TaCu₂AgS₄ in #111
functional: r²SCAN
average volume per atom: 23 Å3/atom

silicon diselenide (SiSe₂) in #122
functional: r²SCAN
calculated band gap Eg: 2.7 eV
experiment: SiSe2 (phase not stated): band gap = 2.4 eV